Crystal  System  Theory  Remark  Isotropic ¹⁷O hyperfine coupling [MHz]  Principal ¹⁷O hyperfine value (smallest in size) [MHz]  Principal ¹⁷O hyperfine value (middle in size) [MHz]  Principal ¹⁷O hyperfine value (largest in size) [MHz]
a-InGaZnO₄ (cooling rate 270 K/ps)  O atom (neighbours Ga at 1.85 Å (which has 4 O), Zn at 2.00 Å (4 O), Zn at 2.08 Å (5 O), Zn at 2.28 Å (5 O); H at 2.00 Å; 2.0 Å from the defect) at interstitial H (charge 0; as H on metal; nearest metals Zn at 1.8 Å, Ga at 2.3 Å, Zn at 2.4 Å, Ga at 2.5 Å and Ga at 3.3 Å)  LAK on r2SCAN geometries  a learned potential made the glass; the structure isn't a minimum in HSE06; this form is never the stable one in HSE06  -76.0  -53.0  -53.0  -122
amorphous gallium zinc oxide with an atomic Ga:Zn ratio of 5:1  O atom (neighbours Ga at 1.80 Å (which has 3 O), Ga at 1.91 Å (5 O), Zn at 1.95 Å (5 O); 2.93 Å from the defect) at an O vacancy holding one H (charge 0; as H on metal; the missing O was bonded to 3 Ga; nearest metals Ga at 1.9 Å, Ga at 1.9 Å, Ga at 2.0 Å, Ga at 3.6 Å and Zn at 3.7 Å)  r2SCAN meta-GGA  not checked against measurements; a learned potential made the glass; this form is never the stable one in HSE06  -47.9  -37.2  -37.6  -69.0
amorphous gallium zinc oxide with an atomic Ga:Zn ratio of 2:1  O atom (neighbours Ga at 1.91 Å (which has 3 O), Ga at 1.98 Å (4 O), Zn at 2.09 Å (4 O), Zn at 2.28 Å (4 O); 3.56 Å from the defect) at an O vacancy holding one H (charge 0; as H on metal; the missing O was bonded to 2 Ga and 1 Zn; nearest metals Ga at 1.7 Å, Ga at 2.1 Å, Zn at 2.2 Å, Ga at 3.1 Å and Ga at 3.3 Å)  LAK on r2SCAN geometries  not checked against measurements; a learned potential made the glass; it may ionize in a larger cell; this form is never the stable one in HSE06  -120  -107  -107  -147
amorphous In-Ga-Zn oxide (In:Ga:Zn = 2:1:2)  O atom (neighbours Ga at 1.84 Å (which has 3 O), In at 2.17 Å (6 O), Zn at 2.19 Å (5 O), In at 2.34 Å (6 O); 3.02 Å from the defect) at an O vacancy (charge +1; the missing O was bonded to 2 Ga and 1 Zn; nearest metals Ga at 1.7 Å, Zn at 2.0 Å, Ga at 2.3 Å, Zn at 3.0 Å and In at 3.1 Å)  LAK on r2SCAN geometries  not checked against measurements; a learned potential made the glass; it may ionize in a larger cell; this form is never the stable one in HSE06  -53.5  -42.7  -42.9  -74.9
amorphous indium zinc oxide with an atomic In:Zn ratio of 1:1  O atom (neighbours Zn at 2.00 Å (which has 5 O), In at 2.21 Å (6 O), In at 2.24 Å (6 O), Zn at 2.36 Å (6 O); 2.41 Å from the defect) at interstitial H (charge 0; as H on metal; nearest metals Zn at 1.7 Å, In at 2.1 Å, In at 2.4 Å, In at 3.0 Å and In at 3.3 Å)  HSE06 on r2SCAN geometries  a learned potential made the glass; the structure isn't a minimum in HSE06; this form is never the stable one in HSE06  -30.2  -1.6  -2.2  -86.6
amorphous In-Ga-Zn-O (In:Ga:Zn = 1:3:2)  O atom (neighbours Ga at 1.82 Å (which has 3 O), Ga at 1.86 Å (4 O), Zn at 1.90 Å (4 O); 3.04 Å from the defect) at an O vacancy (charge +1; the missing O was bonded to 2 Ga and 1 Zn; nearest metals Ga at 1.9 Å, Ga at 1.9 Å, Zn at 2.8 Å, Ga at 3.2 Å and Ga at 3.3 Å)  r2SCAN meta-GGA  not checked against measurements; a learned potential made the glass; this form is never the stable one in HSE06  -28.3  -15.8  -16.1  -53.1
amorphous In-Ga-Zn-O (In:Ga:Zn = 1:3:6)  O atom (neighbours Zn at 1.96 Å (which has 3 O), Zn at 1.99 Å (4 O), Zn at 2.03 Å (4 O), Zn at 2.28 Å (5 O); 6.05 Å from the defect) at an O vacancy holding one H (charge 0; as H on metal; the missing O was bonded to 1 In and 2 Zn; nearest metals Zn at 1.8 Å, In at 2.2 Å, Zn at 2.5 Å, Zn at 2.8 Å and Zn at 3.0 Å)  r2SCAN meta-GGA  not checked against measurements; a learned potential made the glass; it may ionize in a larger cell; this form is never the stable one in HSE06  -45.6  -39.3  -39.6  -57.8
amorphous gallium zinc oxide with an atomic Ga:Zn ratio of 1:5  O atom (neighbours Zn at 1.89 Å (which has 3 O), Ga at 1.89 Å (3 O), Zn at 2.08 Å (4 O), Zn at 2.10 Å (4 O); 2.57 Å from the defect) at an O vacancy (charge +1; the missing O was bonded to 1 Ga and 2 Zn; nearest metals Ga at 1.8 Å, Zn at 1.9 Å, Zn at 2.6 Å, Zn at 2.8 Å and Zn at 2.9 Å)  HSE06 on r2SCAN geometries  not checked against measurements; a learned potential made the glass; this form is never the stable one in HSE06  -61.6  -52.0  -52.8  -80.1
amorphous indium gallium oxide with an atomic In:Ga ratio of 1:5  O atom (neighbours Ga at 1.85 Å (which has 4 O), Ga at 1.87 Å (3 O), In at 2.14 Å (6 O); 2.6 Å from the defect) at an O vacancy (charge +1; the missing O was bonded to 3 Ga; nearest metals Ga at 1.5 Å, Ga at 2.4 Å, Ga at 2.7 Å, Ga at 2.8 Å and Ga at 3.1 Å)  r2SCAN meta-GGA  not checked against measurements; a learned potential made the glass; it may ionize in a larger cell; this form is never the stable one in HSE06  -120  -110  -111  -138
non-crystalline Ga₂O₃  O atom (neighbours Ga at 2.11 Å (which has 5 O), Ga at 2.13 Å (5 O), Ga at 2.24 Å (6 O); H at 0.979 Å; 0.98 Å from the defect) at interstitial H (charge 0; as a hydroxyl; nearest metals Ga at 2.2 Å, Ga at 2.6 Å, Ga at 2.7 Å, Ga at 2.7 Å and Ga at 2.7 Å)  LAK on r2SCAN geometries  not checked against measurements; a learned potential made the glass; this form is never the stable one in HSE06  -39.2  -27.8  -28.1  -61.8
amorphous In-Ga-Zn-O (In:Ga:Zn = 1:2:1)  O atom (neighbours Ga at 1.84 Å (which has 3 O), Ga at 1.90 Å (4 O), Ga at 1.92 Å (4 O); 2.83 Å from the defect) at an O vacancy (charge +1; the missing O was bonded to 3 Ga; nearest metals Ga at 1.8 Å, Ga at 1.9 Å, Ga at 2.1 Å, Zn at 2.7 Å and Ga at 3.6 Å)  LAK on r2SCAN geometries  not checked against measurements; a learned potential made the glass; this form is never the stable one in HSE06  -59.6  -47.8  -48.2  -82.8
amorphous indium gallium oxide with an atomic In:Ga ratio of 1:1  O atom (neighbours Ga at 1.87 Å (which has 4 O), In at 2.19 Å (5 O), In at 2.26 Å (4 O), In at 2.65 Å (6 O); 3.09 Å from the defect) at an O vacancy (charge +1; the missing O was bonded to 2 In and 1 Ga; nearest metals Ga at 1.7 Å, In at 1.9 Å, In at 2.7 Å, Ga at 3.1 Å and Ga at 3.3 Å)  r2SCAN meta-GGA  not checked against measurements; a learned potential made the glass; this form is never the stable one in HSE06  -63.4  -46.0  -46.0  -98.2
amorphous Ga-Zn oxide (Ga:Zn = 1:2)  O atom (neighbours Zn at 1.87 Å (which has 3 O), Zn at 1.88 Å (4 O), Zn at 1.98 Å (4 O); 2.46 Å from the defect) at interstitial H (charge 0; as a hydroxyl; nearest metals Ga at 2.4 Å, Zn at 2.5 Å, Ga at 2.6 Å, Zn at 2.7 Å and Zn at 2.8 Å)  r2SCAN meta-GGA  not checked against measurements; a learned potential made the glass; this form is never the stable one in HSE06  -67.4  -55.7  -56.0  -90.4
amorphous indium zinc oxide with an atomic In:Zn ratio of 1:2  O atom (neighbours Zn at 2.00 Å (which has 4 O), Zn at 2.07 Å (4 O), In at 2.13 Å (3 O), In at 2.22 Å (5 O); 5.96 Å from the defect) at an O vacancy holding one H (charge 0; as H on metal; the missing O was bonded to 4 Zn; nearest metals Zn at 1.7 Å, Zn at 1.8 Å, Zn at 2.3 Å, Zn at 3.2 Å and Zn at 3.4 Å)  r2SCAN meta-GGA  not checked against measurements; a learned potential made the glass; this form is never the stable one in HSE06  -47.3  -35.1  -35.6  -71.1
amorphous indium zinc oxide with an atomic In:Zn ratio of 2:1  O atom (neighbours Zn at 1.97 Å (which has 4 O), Zn at 2.03 Å (5 O), In at 2.16 Å (6 O), In at 2.17 Å (6 O); 2.36 Å from the defect) at interstitial H (charge 0; as H on metal; nearest metals Zn at 1.8 Å, Zn at 1.9 Å, Zn at 2.4 Å, In at 2.6 Å and In at 2.9 Å)  LAK on r2SCAN geometries  a learned potential made the glass; the structure isn't a minimum in HSE06; this form is never the stable one in HSE06  -25.7  -12.5  -12.6  -51.8
amorphous Ga-Zn oxide (Ga:Zn = 1:1)  O atom (neighbours Ga at 1.87 Å (which has 4 O), Ga at 1.89 Å (3 O), Ga at 1.93 Å (4 O); 2.81 Å from the defect) at an O vacancy (charge +1; the missing O was bonded to 2 Ga and 1 Zn; nearest metals Ga at 1.8 Å, Zn at 2.1 Å, Ga at 2.6 Å, Zn at 3.2 Å and Ga at 3.5 Å)  HSE06 on r2SCAN geometries  not checked against measurements; a learned potential made the glass; this form is never the stable one in HSE06  -58.8  -50.4  -50.9  -75.0
amorphous In-Ga-Zn oxide (In:Ga:Zn = 5:1:6)  O atom (neighbours Zn at 1.91 Å (which has 3 O), Zn at 1.99 Å (4 O), Zn at 2.14 Å (4 O), In at 2.32 Å (6 O); 2.78 Å from the defect) at an O vacancy (charge +1; the missing O was bonded to 1 In and 2 Zn; nearest metals Zn at 1.9 Å, Zn at 1.9 Å, In at 2.3 Å, Zn at 2.8 Å and Zn at 3.1 Å)  HSE06 on r2SCAN geometries  not checked against measurements; a learned potential made the glass; it may ionize in a larger cell; this form is never the stable one in HSE06  -43.4  -34.6  -35.1  -60.6
amorphous In-Ga-Zn-O (In:Ga:Zn = 1:1:2)  O atom (neighbours Zn at 1.86 Å (which has 3 O), Zn at 2.06 Å (5 O), Zn at 2.08 Å (4 O), Zn at 2.18 Å (4 O); 3.28 Å from the defect) at an O vacancy (charge +1; the missing O was bonded to 2 In and 2 Zn; nearest metals Zn at 2.0 Å, In at 2.1 Å, In at 2.3 Å, Zn at 2.5 Å and In at 3.2 Å)  r2SCAN meta-GGA  not checked against measurements; a learned potential made the glass; this form is never the stable one in HSE06  -25.0  -17.9  -18.3  -38.7
amorphous In-Ga-Zn-O (In:Ga:Zn = 2:3:1)  O atom (neighbours Ga at 1.87 Å (which has 4 O), Ga at 1.88 Å (4 O), Zn at 2.03 Å (4 O); 2.4 Å from the defect) at interstitial H (charge 0; as H on metal; nearest metals Zn at 1.8 Å, Ga at 2.2 Å, In at 2.5 Å, Ga at 3.2 Å and Ga at 3.4 Å)  LAK on r2SCAN geometries  a learned potential made the glass; the structure isn't a minimum in HSE06; this form is never the stable one in HSE06  -25.2  -16.2  -16.8  -42.5
amorphous indium gallium oxide with an atomic In:Ga ratio of 2:1  O atom (neighbours Ga at 1.89 Å (which has 5 O), In at 2.11 Å (4 O), In at 2.23 Å (6 O); 2.55 Å from the defect) at an O vacancy (charge +1; the missing O was bonded to 4 In; nearest metals In at 2.1 Å, In at 2.1 Å, In at 2.4 Å, In at 2.4 Å and Ga at 3.8 Å)  r2SCAN meta-GGA  not checked against measurements; a learned potential made the glass; it may ionize in a larger cell  -61.6  -51.3  -51.5  -82.0
amorphous In-Ga-Zn oxide (In:Ga:Zn = 2:1:3)  O atom (neighbours Ga at 1.86 Å (which has 4 O), In at 2.16 Å (5 O), In at 2.23 Å (6 O), In at 2.33 Å (6 O); 2.77 Å from the defect) at an O vacancy (charge +1; the missing O was bonded to 2 In, 1 Ga and 1 Zn; nearest metals Ga at 1.8 Å, In at 2.3 Å, In at 2.4 Å, Zn at 2.5 Å and Ga at 3.2 Å)  r2SCAN meta-GGA  not checked against measurements; a learned potential made the glass; it may ionize in a larger cell; this form is never the stable one in HSE06  -54.1  -47.2  -47.4  -67.6